DFT results

When HfO5W [I4mm, tetragonal] is calculated with PBE, the me* is 0.47 mₑ.
We ran PET-OMat-S (machine-learned potential) on HgMgSe2 [R3m, rhombohedral] and found that its mean atomic volume is 28.8 Å3/atom.
When C3GeSi4 [P6_3mc, hexagonal] (-3% uniaxial strain along [0001]) is calculated with HSE06, the theoretical lowest direct bandgap is 0.420 eV.
We ran PW91 on B4FeNi3 [Cm, monoclinic] and found that its net magnetic moment μ is 0.06 μB per atom.